Simulation summary

## C solute at the Σ19(116)[1-10] symmetric tilt GB in bcc W, interstitial, 1.62 solute atoms per nm²
LAK + Landauer transport results
remark: the same calculation in r2SCAN missed its lab check on pure metals' clean boundaries; the functionals differ widely on the added resistance; may not be converged
additional specific resistance due to the solute: -0.3 fΩ m²
RA product: 1.27 fΩ m²
average probability of electron reflection: 49.6 %
conductance per area from the Landauer formula: 0.3903 ×10¹⁵ S/m²

## Cu on the Si site at the (101) twin boundary in MnP-type NiSi, 1.98 solute atoms per nm²
LAK + Landauer transport results
remark: the same calculation in r2SCAN missed its lab check on pure metals' clean boundaries; a lower structure may exist; may not be converged
additional specific resistance due to the solute: 0.81 fΩ m²
RA product: 2.56 fΩ m²
average probability of electron reflection: 61.3 %
conductance per area from the Landauer formula: 0.2396 ×10¹⁵ S/m²

## Cu at the Σ9 (221)[1-10] symmetric tilt boundary in face-centred cubic Ir, substituting for Ir, 1.13 solute atoms per nm²
LAK + Landauer transport results
remark: the same calculation in r2SCAN missed its lab check on pure metals' clean boundaries; may not be converged
additional specific resistance due to the solute: 0.012 fΩ m²
RA product: 0.687 fΩ m²
average probability of electron reflection: 56.9 %
conductance per area from the Landauer formula: 0.8293 ×10¹⁵ S/m²

## Ru-decorated Σ13 [001](510) symmetrical tilt boundary in fcc copper, substituting for Cu, 3.07 solute atoms per nm²
PBEsol + Landauer transport results
remark: the same calculation in r2SCAN missed its lab check on pure metals' clean boundaries; what a magnetic solute adds depends strongly on the functional; the functionals differ on the solute's moment; may not be converged; its magnetic state is unsure
additional specific resistance due to the solute: 0.325 fΩ m²
RA product: 0.436 fΩ m²
average probability of electron reflection: 33.1 %
conductance per area from the Landauer formula: 0.7580 ×10¹⁵ S/m²

## Mg at the Σ19 (116)[1-10] symmetric tilt grain boundary in bcc Mo, substituting for Mo, 1.63 solute atoms per nm²
r²SCAN + Landauer transport results
remark: this method missed its lab check on pure metals' clean boundaries; may not be converged
additional specific resistance due to the solute: 0.031 fΩ m²
RA product: 0.882 fΩ m²
average probability of electron reflection: 52.1 %
conductance per area from the Landauer formula: 0.5909 ×10¹⁵ S/m²

## Ag guest atoms at the symmetric (11-22)[1-100] tilt boundary of hcp Ru, substituting for Ru, 4.23 solute atoms per nm²
PBEsol + Landauer transport results
remark: the same calculation in r2SCAN missed its lab check on pure metals' clean boundaries; may not be converged
additional specific resistance due to the solute: 0.217 fΩ m²
RA product: 0.611 fΩ m²
average probability of electron reflection: 50.5 %
conductance per area from the Landauer formula: 0.8271 ×10¹⁵ S/m²

## Mg substituting for Al at the Σ11 (113)[1-10] symmetric tilt grain boundary of L1₂ Al₃Sc, 1.81 solute atoms per nm²
LAK + Landauer transport results
remark: the same calculation in r2SCAN missed its lab check on pure metals' clean boundaries; may not be converged
additional specific resistance due to the solute: -0.1 fΩ m²
RA product: 1.68 fΩ m²
average probability of electron reflection: 48.9 %
conductance per area from the Landauer formula: 0.2915 ×10¹⁵ S/m²

## Mo at the Σ3 (112)[1-10] symmetric tilt grain boundary in fcc Rh, substituting for Rh, 1.41 solute atoms per nm²
LAK + Landauer transport results
remark: the same calculation in r2SCAN missed its lab check on pure metals' clean boundaries; the solute hardly binds there; the solute's site lies off the boundary plane; may not be converged
additional specific resistance due to the solute: 0.041 fΩ m²
RA product: 0.388 fΩ m²
average probability of electron reflection: 47.5 %
conductance per area from the Landauer formula: 1.225 ×10¹⁵ S/m²

## F_i at the Σ3 (111)[1-10] STGB in CsCl-type NiAl, 1.76 solute atoms per nm²
LAK + Landauer transport results
remark: the same calculation in r2SCAN missed its lab check on pure metals' clean boundaries; may not be converged
additional specific resistance due to the solute: 0.394 fΩ m²
RA product: 1.11 fΩ m²
conductance per area from the Landauer formula: 0.4900 ×10¹⁵ S/m²

## Mg at the Σ13 (510)[001] symmetric tilt grain boundary in fcc Al, substituting for Al, 0.82 solute atoms per nm²
r²SCAN + Landauer transport results
remark: this method missed its lab check on pure metals' clean boundaries; may not be converged
additional specific resistance due to the solute: 0.007 fΩ m²
RA product: 0.305 fΩ m²
average probability of electron reflection: 30.8 %
conductance per area from the Landauer formula: 1.008 ×10¹⁵ S/m²

## Co substituting for Al at the Σ5 (310)[001] symmetric tilt grain boundary in θ-CuAl2, 1.1 solute atoms per nm²
PBEsol + Landauer transport results
remark: the same calculation in r2SCAN missed its lab check on pure metals' clean boundaries; may include another fault beside the boundary; may not be converged
additional specific resistance due to the solute: 0.134 fΩ m²
RA product: 0.581 fΩ m²
average probability of electron reflection: 35.7 %
conductance per area from the Landauer formula: 0.6148 ×10¹⁵ S/m²

## CsCl-type RuAl Σ3 (111)[1-10] symmetric tilt boundary with Ti replacing Al, 3.24 solute atoms per nm²
r²SCAN + Landauer transport results
remark: this method missed its lab check on pure metals' clean boundaries; the solute hardly binds there; the solute's site lies off the boundary plane; may not be converged
additional specific resistance due to the solute: -0.040 fΩ m²
RA product: 1.47 fΩ m²
average probability of electron reflection: 67.1 %
conductance per area from the Landauer formula: 0.4570 ×10¹⁵ S/m²